Calculations on RbCrSe<sub>2</sub> (R-3m) (spins parallel) with TASK yield a largest spin moment on one atom of 3.185 μB.